Simulation summary

| Crystal | Space group | Theory | dE_g/dP [meV/GPa] | Calculated dE_g/d ln V [eV] | Calculated derivative of the smallest direct gap with respect to ln V [eV] | K [GPa] |
|---|---|---|---|---|---|---|
| MgCdS2 | R3m | r²SCAN | 49.4 | -2.96 | -2.96 | 59.8 |